Simulation summary

| Compound | Symmetry | System | Functional | Remark | Result |
|---|---|---|---|---|---|
| an isolated pair of neutral O and Sb atoms | - | lowest electronic state found, spin-unrestricted | scalar-relativistic r²SCAN | - | ⟨S²⟩ at 0.2 Å 0.76; ⟨S²⟩ at 0.25 Å 0.76; ⟨S²⟩ at 0.3 Å 0.76; ⟨S²⟩ at 0.35 Å 0.76; ⟨S²⟩ at 0.4 Å 3.76; ⟨S²⟩ at 0.45 Å 3.76 |
| gaseous Si(OH)3 | - | - | PBE0-D3(BJ) | - | Si-L bond length (L bound through O) 1.640 Å; IAO atomic charge at the Si centre 1.36 e; Bader partial charge on the Si centre 2.45 e |
| low-density amorphous structure of InGaZnO₄ at 5.53 grams per cubic centimetre | - | O atom (neighbours Ga at 1.87 Å (which has 4 O), Zn at 2.01 Å (4 O), In at 2.14 Å (5 O), In at 2.43 Å (5 O)), defect-free, quenched sample 4, 1 eV broadening, energy scale calibrated to ZnO's measured peak | r²SCAN with half a core hole | such values missed their lab check; a learned potential made the glass | X-ray absorption onset E_onset at the O K edge (0.25 Mb criterion) 532.19 eV; centroid energy of the O K-edge absorption spectrum between 528 and 548 eV 538.59 eV; O K-edge XAS peak position (1st of 2 peaks) 535.3 eV; O K-edge XAS peak position (peak 2 of 2) 537.1 eV |
| the gas-phase ion-pair formation e⁻ + W(NtBu)2(NMe2) → W(NtBu)2⁺ + NMe2⁻ + e⁻ | - | - | PBE0-D3(BJ)//ωB97X-D3(BJ) | not checked against measurements | 0 K thermochemical threshold energy 9.96 eV |
| isolated neutral Zr–I diatomic system | - | lowest electronic state found, spin-unrestricted | scalar-relativistic r²SCAN | spin-contaminated, so the true ground state's may differ | difference between the numbers of majority- and minority-spin electrons at 1.8 Å 1; difference between the numbers of majority- and minority-spin electrons at 2 Å 1; difference between the numbers of majority- and minority-spin electrons at 2.2 Å 1 |
| aqueous cleavage of the Si-O bond of SiF3-OB(OH)3⁻ (a cluster model of borosilicate glass) by water | - | 3 further explicit waters, in pure water, associative path | r²SCAN-D4/SMD//B3LYP-D4 | this method missed its lab check; the change with temperature is unreliable; rough, as its top isn't a saddle | log10 of the Eyring rate constant per bond (s⁻¹) in pure water at 80 °C 8.5; log10 of the Eyring rate constant per bond (s⁻¹) in pure water at 160 °C 7.7 |
| substitutional N_O defect at the (100) 180° domain wall of Pca2_1 HfO₂ | - | with the tetragonal pattern kept and the polar layers in register, charge -1, defect at (0.25, 0.25, 0.25) of the non-polar parent's cell, 4-fold O site, one defect per 51 Å² of wall | HSE06 on r²SCAN+rVV10 geometries | not checked against measurements; uncorrected for its images' field, which can attract the wall | abs(ΔE) between the two domains 0.005 eV |
| methylated a-SiO₂ slab modeling SiOCH, bearing 2.8 Si-CH₃ groups and 1.4 OH groups per nm² | - | reaction C3H9Si* + H2O → C3H10OSi + H* at a full inhibitor layer of (dimethylamino)trimethylsilane (bound by SiMe3(NMe2) + H* → SiC3H9* + C2H7N; 0.7 per nm²), 1.45 nm² cell | r²SCAN+rVV10 | one patch of a glass that a learned potential made; the slab may have a lower form | net Bader charge of the reacting Si atom at the TS 3.02 e; net Bader charge of the reacting H atom at the TS 0.66 e |
| the first intermediate in the aqueous oxidation of the Si-Si bond of Si(SiH3)3-SiH3 (a cluster model of silicon) by HO2⁻ | - | 3 further explicit waters, etchant at 1 mol/L, multistep oxidation; at this point: with the bond whole | B3LYP-D4/C-PCM | - | Si-Si bond distance (bond to the leaving group) 2.357 Å |
| hcp Ru(0001) / 7.3 N atoms per nm² / CsCl-type NiAl(110) junction | - | listed from the bottom up, matched at 13:7 surface cells, strained by up to 1.1%, close-packed rows parallel | PBEsol | the same calculation in r2SCAN missed its lab check; an idealized interface; the parted faces rebuild; a lower structure may exist | W_sep at the weakest cut 2.82 J/m2 |
| In₂O₃ (amorphous) | - | O atom (bonded to 4 In; 3.81 Å from the defect) at an O vacancy (charge +2; the missing O was bonded to 3 In; nearest metals In at 2.1 Å, In at 2.1 Å, In at 2.3 Å, In at 3.5 Å and In at 3.6 Å) | LAK on r²SCAN geometries | such values missed their lab check; a learned potential made the glass; includes a lasting rearrangement of the glass | ¹⁷O C_Q 1.99 MHz |
| CoSi2 | Fm-3m | free-standing 1.23 nm thick (111) film, 12 atomic layers, both faces Si-terminated and cut 0.77 Å above the next Co layer, with 8.2 H atoms/nm² adsorbed in an ordered layer on the top face, 300 K, current along [1-21] | r²SCAN | not checked against measurements | ballistic conductance per unit width at E − EF = -0.2 eV 11.2 G₀/nm; ballistic conductance per unit width at E − EF = -0.1 eV 11.7 G₀/nm; ballistic conductance per unit width at E − EF = +0.1 eV 10.6 G₀/nm; ballistic conductance per unit width at E − EF = +0.2 eV 10.0 G₀/nm |
| an isolated pair of neutral H and Bi atoms | - | lowest electronic state found, positive if the Bi end is positive | scalar-relativistic r²SCAN | - | permanent dipole moment (PDM) at R = 0.3 Å -0.29 D; permanent dipole moment (PDM) at R = 0.35 Å -0.30 D; permanent dipole moment (PDM) at R = 0.4 Å -0.29 D; permanent dipole moment (PDM) at R = 0.45 Å -0.30 D; permanent dipole moment (PDM) at R = 0.5 Å -0.35 D; permanent dipole moment (PDM) at R = 0.6 Å -0.58 D |
| Li and In co-doped wurtzite ZnO (8.33% and 8.33% of cation sites, respectively) | - | stress-free, one quasi-random Zn40Li4In4O48 cell, single domain | r²SCAN+rVV10 | this method missed its lab check | 33 component of the piezoelectric strain tensor d 18.2 pm/V; 31 component of the piezoelectric strain tensor d -8.3 pm/V; 15 component of the piezoelectric strain tensor d -15.3 pm/V; effective piezoelectric coefficient d33,f of a clamped film along c 8.30 pm/V |
| tetragonal (P42/nmc) HfO2 with Si on 6.25% of the cation sites, with the dopants filling adjacent cation planes in turn, normal to the polar phase's b axis | - | stress-free, Hf30Si2O64 cell | r²SCAN+rVV10 | this method missed its lab check; functionals disagree widely | mean static relative permittivity at constant strain 51.9; smallest principal component of the clamped static dielectric tensor 20.7; intermediate principal component of the static permittivity tensor (clamped) 50.8; largest eigenvalue of the static dielectric tensor at fixed strain 84.0 |
| atomic Cl adsorbed on AlN(10-10), with one F on each top Al and one H on each top N | - | coverage 1.08 per nm² | RPBE-D3//r²SCAN+rVV10 | not checked against measurements | energy of adsorption, negative when adsorption is favorable -0.31 eV; Ead referenced to 0.5 Cl₂ 0.99 eV |